| Crystal | System | Functional | Remark | Result |
|---|---|---|---|---|
| gas-phase proton-transfer reaction NbHF<sub>4</sub> + H<sub>2</sub> → NbH<sub>2</sub>F<sub>3</sub> + HF | - | ωB97M-V//ωB97X-D3(BJ) | this method missed its lab check on transition metals' reaction enthalpies | enthalpy of reaction at 298 K 161.5 kJ mol⁻¹; Δ<sub>r</sub>G(100 °C, 1 bar) 152.9 kJ mol⁻¹; Δ<sub>r</sub>G(200 °C, 1 bar) 150.9 kJ mol⁻¹; Δ<sub>r</sub>G(300 °C, 1 bar) 149.1 kJ mol⁻¹; Δ<sub>r</sub>G(400 °C, 1 bar) 147.4 kJ mol⁻¹ |
| the gas-phase oxygen transfer Ir(hfac)(CO) + N2O → IrO(hfac)(CO) + N2 | hfac: hexafluoroacetylacetonate | ωB97M-V//ωB97X-D3(BJ) | this method missed its lab check on transition metals' reaction enthalpies; strong spin-orbit coupling is left out | enthalpy of reaction at 298 K -231.4 kJ mol⁻¹; Δ<sub>r</sub>G(100 °C, 1 bar) -234.5 kJ mol⁻¹; Δ<sub>r</sub>G(200 °C, 1 bar) -235.3 kJ mol⁻¹; Δ<sub>r</sub>G(300 °C, 1 bar) -236.2 kJ mol⁻¹; Δ<sub>r</sub>G(400 °C, 1 bar) -237.2 kJ mol⁻¹ |
| gas-phase proton-transfer reaction TiF<sub>4</sub> + PH<sub>3</sub> → Ti(PH<sub>2</sub>)F<sub>3</sub> + HF | - | PW6B95-D3(BJ)//ωB97X-D3(BJ) | the same calculation in ωB97M-V missed its lab check on transition metals' reaction enthalpies | enthalpy of reaction at 298 K 143.6 kJ mol⁻¹ |
| gas-phase protolysis Ir(EtCp)(CO)2 + HI → IrI(CO)2 + EtCpH | EtCpH: 1-ethylcyclopentadiene | PW6B95-D3(BJ)//ωB97X-D3(BJ) | the same calculation in ωB97M-V missed its lab check on transition metals' reaction enthalpies | enthalpy of reaction at 298 K 78.4 kJ mol⁻¹ |
| ligand-exchange pathway from Al(CH<sub>3</sub>)<sub>2</sub>Cl + BCl<sub>3</sub> to Al(CH<sub>3</sub>)Cl<sub>2</sub> + BCl<sub>2</sub>CH<sub>3</sub> in the gas phase | - | ωB97M-V//ωB97X-D3(BJ) | not checked against measurements | enthalpy of reaction at 298 K -96.4 kJ mol⁻¹; Δ<sub>r</sub>G(100 °C, 1 bar) -98.6 kJ mol⁻¹; Δ<sub>r</sub>G(200 °C, 1 bar) -99.1 kJ mol⁻¹; Δ<sub>r</sub>G(300 °C, 1 bar) -99.4 kJ mol⁻¹; Δ<sub>r</sub>G(400 °C, 1 bar) -99.8 kJ mol⁻¹ |
| ligand-exchange pathway from Hf(CH<sub>3</sub>)F<sub>3</sub> + Al(CH<sub>3</sub>)<sub>3</sub> to Hf(CH<sub>3</sub>)<sub>2</sub>F<sub>2</sub> + Al(CH<sub>3</sub>)<sub>2</sub>F in the gas phase | - | CCSD(T)//ωB97X-D3(BJ) | not checked against measurements | enthalpy of reaction at 298 K 21.9 kJ mol⁻¹ |
| ligand-exchange pathway from SiHCl<sub>3</sub> + BBr<sub>3</sub> to SiBrCl<sub>3</sub> + BHBr<sub>2</sub> in the gas phase | - | PW6B95-D3(BJ)//ωB97X-D3(BJ) | not checked against measurements | enthalpy of reaction at 298 K -17.7 kJ mol⁻¹ |
| gas-phase ligand exchange Sc(Me-amd)3 + BH3 → ScH(Me-amd)2 + BH2N(C(CH3)(NCH3))(CH3) | Me-amd: N,N'-dimethylacetamidinate | PW6B95-D3(BJ)//ωB97X-D3(BJ) | not checked against measurements | enthalpy of reaction at 298 K 33.0 kJ mol⁻¹ |
| the gas-phase ligand exchange Mo(CH3)Cl4 + Al(CH3)3 → Mo(CH3)2Cl3 + Al(CH3)2Cl | - | PBE0-D3(BJ)//ωB97X-D3(BJ) | not checked against measurements | enthalpy of reaction at 298 K -85.0 kJ mol⁻¹ |
| gas-phase oxidative addition Ir(C2H4)Cp + CH4 → IrH(C2H4)(CH3)Cp | - | PW6B95-D3(BJ)//ωB97X-D3(BJ) | the same calculation in ωB97M-V missed its lab check on transition metals' reaction enthalpies | enthalpy of reaction at 298 K -83.0 kJ mol⁻¹ |
| ligand-exchange pathway from TaH(CH<sub>3</sub>)<sub>2</sub>Cl<sub>2</sub> + SiH<sub>4</sub> to TaH<sub>2</sub>(CH<sub>3</sub>)Cl<sub>2</sub> + SiH<sub>3</sub>CH<sub>3</sub> in the gas phase | - | CCSD(T)//ωB97X-D3(BJ) | not checked against measurements | enthalpy of reaction at 298 K 11.3 kJ mol⁻¹ |
| ligand-exchange pathway from TiBr<sub>4</sub> + TiCl<sub>4</sub> to TiBr<sub>3</sub>Cl + TiBrCl<sub>3</sub> in the gas phase | - | CCSD(T)//ωB97X-D3(BJ) | not checked against measurements | enthalpy of reaction at 298 K 0.5 kJ mol⁻¹ |